* [Au(NH$_{3}$)$_{4}$]³⁺ in aqueous solution, square planar, singlet: B3LYP-D4/C-PCM with 12 explicit outer waters average Au–N(NH₃) bond distance 2.053 Å, number of solute–H···OH₂ hydrogen bonds to the outer waters 12, number of H-bonds accepted by the solute from the outer waters 0.00
* [Au(NH$_{3}$)(OH)(H$_{2}$O)$_{2}$]²⁺ in aqueous solution, square planar, singlet: B3LYP-D4/C-PCM with 12 explicit outer waters average Au–N(NH₃) bond distance 2.015 Å, average Au–O distance to the hydroxo ligands 1.967 Å, ⟨r(Au–OH2)⟩ 2.040 Å, number of solute–H···OH₂ hydrogen bonds to the outer waters 7, number of H-bonds accepted by the solute from the outer waters 1